DFT (r2SCAN) predicts that the WMoSi₂(110) surface (P4mm) (t_film = 13.4 Å) has a density of states N(E) averaged over approximately EF ± 0.2 eV of 0.419 states/eV per atom.

DFT (LDA) gives the trigonal bismuth trifluoride(0001) surface (t_film = 7.2 Å) a CBM depth below vacuum of 4.32 eV.